DFT results

Sc$_{3}$SiC (space group Pm$\bar{3}$m, No. 221), Ge substitutional on Si (GeSi), 1/7 substitution / DFT-r2SCAN / a-axis lattice constant 4.421 Å / average nearest-neighbor distance at the 12-coordinate dopant site 3.137 Å / change in average atomic volume 0.142 %
InLaOSe$_{2}$ (space group P4/nmm, No. 129), (100) surface plane, t$_{film}$ = 8.2 Å / BLYP / ionization potential 4.18 eV
Ga$_{5}$NiIr$_{6}$ (space group Immm, No. 71), (001) surface plane, t$_{film}$ = 6.4 Å / PBEsol+DMFT / largest long-lived d-shell local moment in the paramagnetic state 0.217 Bohr magnetons / maximum equal-time d-shell moment 1.086 Bohr magnetons / quasiparticle mass enhancement 1.107
SnAlS$_{2}$ (space group R$\bar{3}$m, No. 166), neutral S vacancy (VS), vs. pure elements, 28 atoms/cell / DFT-HSE06 (remark: doubtful: it includes the strain energy of another functional's geometry) / E$_{f}$ 0.98 eV